Simulation summary

With r2SCAN meta-GGA, we obtain for a Mg2Er/β-Ga2O3(100) Schottky junction a γ_int of -6.08 J/m².

With r2SCAN with HSE06 band edges, we obtain for RhGa on GaN(0001) (remark: this method failed its lab check) a ΦBn of 0.54 eV and a ΦBp of 2.62 eV.

With r2SCAN with HSE06 band edges, we obtain for a MoAl5/Ge(001) Schottky junction (remark: this method failed its lab check) a ΦBn of 0.46 eV and a ΦBp of 0.19 eV.

Calculations on Ba3As2O8(0001) (R-3m) on YOF(0001) (R-3m) with r2SCAN+rVV10 with HSE06 band edges yield a band offset VBM(Ba3As2O8) − VBM(YOF) of 1.67 eV and a band offset CBM(Ba3As2O8) − CBM(YOF) of 1.28 eV.

Calculations on cobalt substitution for molybdenum at the MoSi2(110)/Si(111) interface (1.95×10¹⁴ cm⁻²) with r2SCAN meta-GGA (remark: an idealized interface; this method failed its lab check) yield a barrier height for electrons (ΦB,n) of 0.07 eV and a Schottky barrier height for holes of 0.71 eV.

Calculations on the NiSi(111)–Au(001) interface with r2SCAN+rVV10 yield an interfacial cleavage energy of 2.54 J/m², a work of adhesion (limited to the metal's work of cohesion) of 2.54 J/m², a Young's contact angle of 35 deg and an equilibrium interface separation deq of 1.64 angstrom.

Calculations on PbS(100) (Fm-3m) on BP(110) (F-43m) with r2SCAN+rVV10 with HSE06 band edges yield a band offset VBM(PbS) − VBM(BP) of 0.68 eV.

With r2SCAN meta-GGA, we obtain for the interface between Mo3Pd and amorphous HfO2 (remark: a learned potential made the glass; this method failed a lab check: effective work function on HfO₂) a Φm,eff of 4.093 eV.